Simulation summary

Task: estimate the r2SCAN+rVV10 result for the short-circuited Mo(110)/Pca2_1-HfO2(001)/Mo(110) heterostructure (8 cation planes thick, bcc Mo strained to fit the film, abrupt single-domain model, polarization counted from cubic fluorite, with 1/2 N added for each outermost cation at its top interface, polarized away from the top interface, at the interface that the polarization points away from) (remark: not checked against measurements).
Answer: areal density of contacts from the film's Hf to the electrode's Mo 24.2 per nm², shortest length of contacts from the film's Hf to the electrode's Mo 2.96 Å and mean length of contacts from the film's Hf to the electrode's Mo 3.51 Å